## ScGaAl2N4 in Pmm2, No. 25, under biaxial strain of +3% in the (001) plane
DFT (r2SCAN) results
maximum distance from Al to its first-shell neighbors: 1.933 Å
strain perpendicular to the (001) plane: -4.010 %

## RbPBr6 in C2/m, No. 12, using the RbPCl6 cell parameters
DFT-PBEsol results
mean nearest-neighbour distance: 2.473 Å
first-shell ⟨d⟩ at the Br site: 2.333 Å

## SrNbSbO6 in P312, No. 149
DFT (r2SCAN) results
lattice thermal conductivity at 300 K, averaged over x, y and z: 5.121 W/m-K
lattice contribution to the thermal conductivity normal to the c axis at 300 K: 5.946 W/m-K
κ_L along the c axis at 300 K: 3.471 W/m-K
isotopically pure lattice thermal conductivity κ_pure at 300 K, averaged over x, y and z: 5.131 W/m-K

## LaCu2SiAs in I4mm, No. 107
DFT (r2SCAN) results
heat of formation: -0.68 eV atom⁻¹